DFT results

With r2SCAN + T-matrix and Boltzmann transport, we obtain for F$_{\mathrm{C}}$ in 3C-carborundum (charge state +2, 1 unpaired electron, free-carrier scattering neglected) (remark: this method missed its lab check on dopants that give free carriers; the defect's scattering is probably a little low; leaves out scattering by the defect's spin or reorientation; may not be converged in the phonon mesh; rough, as an atom is too loosely held to be harmonic) a κ$_{lat}$(300 K) at a defect concentration of 1×10¹⁷ cm⁻³ of 503 W/m-K, a κ$_L$ at 300 K with 1 × 10¹⁸ defects/cm³ of 484 W/m-K, a phonon thermal conductivity at 300 K and a defect density of 1 × 10¹⁹ cm⁻³ of 378 W/m-K and a lattice contribution to the thermal conductivity at 300 K with 1 × 10²⁰ defects per cm³ of 163 W/m-K.